First-principles data

Cd6HgSe7 in R3m, neutral Se vacancy (site 1 of 7), 42-atom cell, from the pure elements by r²SCAN+D3(BJ) → defect formation energy 3.00 eV